Simulation summary

[r²SCAN+rVV10 with HSE06 band edges] Cd4Te3S [Pmm2, No. 25], substitutional vanadium on the cadmium site, site 1b at 0 0.5 0.06: emission width at 300 K (electron capture at charge +1) = 0.32 eV
[r²SCAN+rVV10] C6H2Cl4InN2S4 [Cmcm], (110) surface, ending in Cl (out of N2H2Cl) over 2 Cl (out of S2Cl2), In, 2 S (out of S2Cl2), N2H2 (out of N2H2Cl) and C4Cl: outer atoms move out from slab middle (Cl) = -0.09 Å
[r²SCAN with HSE06 band edges] Sr2TeF2 [I4/mmm, No. 139], substitutional nitrogen on the tellurium site (N_{Te}), in the growth that favours it most: formation energy with Fermi level in mid gap = 2.14 eV
[r2SCAN meta-GGA] beta-silicon nitride, silicon vacancy adjacent to substitutional hafnium on the silicon site (V_{Si}–Hf_{Si}) (remark: Hf_Si–v_Si(0) can rearrange into a lower defect; the host may rearrange around Hf_Si–v_Si(0); the host may rearrange around Hf_Si–v_Si(-1); Hf_Si–v_Si can rearrange into a lower defect): transition level above valence band (0/-1) = 0.94 eV
[r2SCAN meta-GGA] chalcopyrite magnesium silicon arsenide [I-42d, No. 122], neutral arsenic vacancy (V_{As}), As-rich: unrelaxed formation energy = 3.42 eV, change of net moment = 1 μB
[r²SCAN+rVV10] As2S1.875Se1.125 [P21/c, No. 14], randomly mixed alloy: formation energy = -0.15 eV per atom
[r2SCAN meta-GGA] Na2MgSn [P63/mmc, No. 194], (10-11) surface plane, Na-terminated, with NaMg beneath, from the bulk band edges: ionization potential = 2.81 eV
[r²SCAN with HSE06 band edges] Ag2BeGeSe4 [I-4, No. 82], selenium vacancy (V_{Se}): zero phonon line (electron capture at charge +1) = 1.30 eV, relaxation energy (electron capture at charge +1) = 0.38 eV, mean phonon energy (electron capture at charge +1) = 26 meV, lower bound on the Huang Rhys factor (electron capture at charge +1) = 14.3, classical barrier to nonradiative capture (electron capture at charge +1) = 0.56 eV, emission peak if radiative (electron capture at charge +1) = 0.92 eV
[DD-RSH-CAM] CaGe4O9 [C2, No. 5], germanium self-interstitial (Ge_{i}): transition level above valence band (+4/+2) = 3.00 eV, transition level below conduction band (+4/+2) = 4.14 eV, transition level above valence band (+2/+1) = 5.41 eV, transition level below conduction band (+2/+1) = 1.74 eV
[r²SCAN+rVV10] Ge0.867Pt0.133Te [R3m, No. 160], randomly mixed alloy: volume = 25.5 Å³ per atom
[r2SCAN meta-GGA] Ni2GaO4 [Fd-3m], (100) surface, ending in half a plane of Ga over Ni2O4: surface energy = 1.27 J/m²
[HSE06 hybrid DFT] Ag2ZnIn2S5 [Cm, No. 8], interstitial hydrogen (H_{i}): transition level above valence band (+1/0) = 1.22 eV, transition level below conduction band (+1/0) = 0.02 eV